DFT results

Task: estimate the r2SCAN on HSE06 geometries result for the complex formed by substitutional Pt and O in an interstitial position in diamond cubic silicon (Fd-3m, no. 227) (charge +1, spin 1/2, about Cs symmetry, nucleus: Si with 1 Pt at 2.33 Å and 3 Si at 2.35 to 2.37 Å, 2.33 Å from the atom with the most spin) (remark: probably depends on the cell's size; the isotropic part lacks core polarization).
Answer: isotropic ²⁹Si hyperfine coupling a -25.3 MHz and axial ²⁹Si hyperfine coupling b (A∥ = a + 2b) -13.4 MHz